{"formula": "HfSe (hafnium selenide)", "sg": "P-6m2", "xc": "DFT (PBE)", "calculated bandgap [eV]": 0.00}
{"formula": "SmMgCuAs₂ (samarium magnesium copper arsenide)", "sg": "P3m1", "xc": "hybrid DFT (HSE06)", "remark": "4f levels left out", "calculated lowest direct bandgap [eV]": 1.54}
{"formula": "Na₂SnBi intermetallic", "sg": "P4/mmm", "xc": "r2SCAN+rVV10", "formation enthalpy [eV per atom]": -0.29}
{"formula": "bismuth selenobromide (BiSeBr)", "sg": "Pnma", "xc": "r2SCAN+rVV10", "volume [Å3/atom]": 29.8}
{"formula": "Al₂WO₆ (aluminum tungsten oxide)", "sg": "P-31m", "xc": "derived from G0W0@r2SCAN", "calculated fundamental band gap from G₀W₀ [eV]": 4.14}
{"formula": "ThCoSi₂ (thorium cobalt silicide)", "sg": "Cmcm", "xc": "DFT (r2SCAN)", "RMS Fermi velocity vF,rms [10⁵ m/s]": 4.84, "middle plasma frequency divided by the lowest": 1.8}
{"formula": "Ni₂RuAl₂ intermetallic", "sg": "I4/mmm", "xc": "DFT (r2SCAN)", "density [g/cm^3]": 7.43, "atomisation energy per atom [eV per atom]": 5.09, "N(EF) [per eV per atom]": 0.592}
{"formula": "WAlC₂ (tungsten aluminum carbide)", "sg": "P-6m2", "xc": "DFT (r2SCAN)", "formation enthalpy [eV per atom]": 0.24}
{"formula": "Mg6PtAl2", "sg": "P-62m", "xc": "r2SCAN, for the best-conducting or the mean polarisation", "energy of the first plasmon for the polarisation of highest conductivity or averaged over polarisations [eV]": 12.05}
{"formula": "TaNb2GaC2", "sg": "P63/mmc", "xc": "DFT (r2SCAN)", "net magnetic moment μ [μB per atom]": 0.00}
{"formula": "Sr₂Pt₂SiP", "sg": "P-6m2", "xc": "DFT (r2SCAN)", "net magnetic moment μ [μB per atom]": 0.00}
{"formula": "HCl", "sg": "R-3c", "xc": "r2SCAN+D4", "net magnetic moment μ [μB per atom]": 0.00}
{"formula": "Pt₂AgH (platinum silver hydride)", "sg": "P-3m1", "xc": "r2SCAN+rVV10", "net magnetic moment μ [μB per atom]": 0.00}
{"formula": "Nb3ReCo2", "sg": "Fmm2", "xc": "isotropic Eliashberg theory in PBEsol", "isotropic Eliashberg Tc [K]": 5.9}
{"formula": "Na5SbS4Cl2", "sg": "Amm2", "xc": "r2SCAN+rVV10", "remark": "without LO-TO splitting", "highest optical phonon frequency at Γ [1/cm]": 384}
{"formula": "Hf₂TeSe", "sg": "P4mm", "xc": "r2SCAN+rVV10", "density [g/cm^3]": 10.75, "energy relative to competing phases [meV per atom]": 72, "atomisation energy per atom [eV per atom]": 5.67, "N(EF) [per eV per atom]": 0.19}
{"formula": "Mn₂Ir₄P (manganese iridium phosphide)", "sg": "I4/mmm", "xc": "DFT (r2SCAN)", "density [g/cm^3]": 15.41, "energy relative to competing phases [meV per atom]": 86, "atomisation energy per atom [eV per atom]": 5.86, "N(EF) [per eV per atom]": 0.54}
{"formula": "MoAsTe₂", "sg": "P-3m1", "xc": "rev-vdW-DF2", "volume [Å3/atom]": 25.4}
{"formula": "LiPtCu₆ intermetallic", "sg": "P4/mmm", "xc": "DFT (r2SCAN)", "volume [Å3/atom]": 11.9}
{"formula": "B2 PtAl", "sg": "Pm-3m", "xc": "DFT (r2SCAN)", "volume [Å3/atom]": 14.4}
{"formula": "PbGe₂Br₆", "sg": "P-31m", "xc": "r2SCAN+rVV10", "calculated lowest direct bandgap [eV]": 2.06}
{"formula": "Li₂Hg₂GeTe₅", "sg": "C2", "xc": "hybrid DFT (HSE06)", "calculated bandgap [eV]": 1.39}
{"formula": "potassium peroxydicarbonate (KCO₃)", "sg": "C2", "xc": "DFT (r2SCAN)", "density [g/cm^3]": 2.11, "atomisation energy per atom [eV per atom]": 4.93}
{"formula": "ScNb₃O₆ (scandium niobium oxide)", "sg": "P6₃22", "xc": "DFT (r2SCAN)", "volume [Å3/atom]": 11.9}